DFT results

crystal & symmetry & functional & result \\
\hline
Br$_6$CsCu$_2$Li$_2$ & #2 & r2SCAN+rVV10 & shortest Cu–Br distance 2.40 angstrom; shortest Li–Br distance 2.57 angstrom; shortest Cs–Br distance 3.63 angstrom \\
Sr(OH)Cl & P63mc & r2SCAN shifted to the HSE06 gap & direct absorption onset at α = 1 μm⁻¹ 6.60 eV; calculated blueshift of the absorption onset from the bandgap 0.02 eV; direct absorption onset at α = 10 μm⁻¹ 7.53 eV; optical absorption coefficient for vertical transitions at a wavelength of 589 nm 0.00 per μm; limiting efficiency of a 0.5-micrometre-thick solar cell based on the direct absorption spectrum 0.0 % \\
Pt2Cu5Ge & Pbam & r²SCAN & average Bader volume per Pt atom 17.9 Å^3; average Bader volume per Cu atom 10.9 Å^3; average Bader volume per Ge atom 12.7 Å^3 \\
SrMg4Sn2 & P42/mnm & r²SCAN & shear modulus 24.4 GPa; modulus of elasticity in tension 61.4 GPa; Poisson's ratio (μ) 0.26; ρ 3.81 g/cm^3; bulk modulus −V(∂P/∂V) 42.1 GPa; Ranganathan–Ostoja-Starzewski anisotropy index 0.34 \\
CrF$_6$Rb & #148 & r2SCAN+U & average Bader volume per Rb atom 25.0 Å^3; average Bader volume per Cr atom 5.7 Å^3; average Bader volume per F atom 14.8 Å^3 \\
AgCu$_2$Y$_2$ & #127 & r²SCAN & Y-site V$_{zz}$ -3.42 ×10²¹ V/m²; (V$_{xx}$ − V$_{yy}$)/V$_{zz}$ at the Y site 0.66; Cu-site V$_{zz}$ 4.26 ×10²¹ V/m²; (V$_{xx}$ − V$_{yy}$)/V$_{zz}$ at the Cu site 0.02; absolute value of the nuclear quadrupole coupling constant of copper 22.7 MHz; maximum copper nuclear quadrupole resonance (NQR) frequency 11.3 MHz \\
Au$_3$RhSn$_6$ & #14 & r²SCAN & V/N 22.9 Å3/atom \\
BaCe$_2$FeS$_5$ & #140 & r²SCAN & magnetization M 0.67 μB/atom \\
Bi$_8$Ca$_4$Pd$_3$ & #115 & r2SCAN+rVV10 & (ρλ)_max (worst transport axis) 67.2 ×10⁻¹⁶ Ω m² \\
BaSr2CaNi & P4/mmm & r²SCAN & imaginary part of the interband dielectric function at 3 eV 4.9; imaginary part of the interband dielectric function at 5 eV 1.6 \\
ZrMoSi & I4/mmm & r²SCAN & absolute value of the nuclear quadrupole coupling constant of molybdenum 0.569 MHz; maximum molybdenum nuclear quadrupole resonance (NQR) frequency 0.162 MHz; Si-site V$_{zz}$ -0.21 ×10²¹ V/m²; (V$_{xx}$ − V$_{yy}$)/V$_{zz}$ at the Si site 0.01 \\
B$_4$Ir$_3$Mg & #63 & r²SCAN & imaginary part of the interband dielectric function at 0.5 eV 25; imaginary part of the interband dielectric function at 0.75 eV 8.5; imaginary part of the interband dielectric function at 1 eV 8.7; imaginary part of the interband dielectric function at 1.25 eV 8.7; imaginary part of the interband dielectric function at 1.5 eV 9.9; imaginary part of the interband dielectric function at 2 eV 14 \\